{"compound": "gas-phase reaction Si(CH3)3(OCH3) + SiH(OSiH3)3 → SiH(CH3)3 + Si(OCH3)(OSiH3)3", "system": "second reactant: a molecular model of a hydride; surface modeled: silica", "method": "transition-state theory with Eckart tunneling on ωB97M-V//ωB97X-D3(BJ)", "remark": "not checked against measurements", "log10 of the per-collision reaction probability at 100 °C in the high-pressure limit": -22.4, "log10 of the per-collision reaction probability at 200 °C in the high-pressure limit": -19.2, "log10 of the per-collision reaction probability at 300 °C in the high-pressure limit": -17.1, "log10 of the per-collision reaction probability at 400 °C in the high-pressure limit": -15.6}
{"compound": "bare Mo(110) slab", "system": "reaction Mo(PhEt)2 → C16H19Mo* + H* (by C-H scission; Mo(PhEt)2 = bis(ethylbenzene)molybdenum) at a full inhibitor layer of pyridine (bound by pyridine → C5H4N* + ½ H2; 4.6 per nm²), less one molecule per cell,, 1.54 nm² cell, gas at 10 Pa", "method": "transition-state theory on r2SCAN+rVV10", "remark": "not checked against measurements; a spectator ligand has slipped on or left its metal; a structure isn't fully relaxed; with estimated vibrations", "log10 of the reactive sticking coefficient at 250 °C": -15.0}